Calculated properties

HSE06 run on DyHg in Pm-3m finished: calculated electronic band gap = 0.00 eV
HSE06 run on Zr2TiPt2Ni in P21/m finished: calculated electronic band gap = 0.00 eV
r2SCAN run on Pt5In2Ga in Pbam finished: calculated electronic band gap = 0.00 eV
PBEsol run on Ta2WO6 in P42/mnm, (001) face, 16.9 Å thick finished: calculated electronic band gap = 0.00 eV
HSE06 run on Cs3KRb2S6 in Imm2 finished: calculated electronic band gap = 2.80 eV
r2SCAN run on TaNbNi in Fmmm, (110) face, 8.4 Å thick finished: calculated electronic band gap = 0.00 eV
HSE06 run on LiCd2GaTe4 in I-42m finished: calculated electronic band gap = 2.07 eV
HSE06 run on MnFe3Co, (010) slab, thickness t ≈ 8 Å (ordered-cell indices), Pt substitution at the outermost Mn sites finished: calculated electronic band gap = 0.00 eV